Calculated properties

2H-tungsten diselenide (P6₃/mmc, hexagonal), complex of a Se-site vacancy and an O substitutional on Se (V_Se–O_Se), 2H stacking, experimental cell dimensions, defect charge 0, trigonal C3v configuration; r2SCAN; mean O–W distance (defect O to 3 W neighbours) 2.048 Å; total spin magnetic moment 0 Bohr magnetons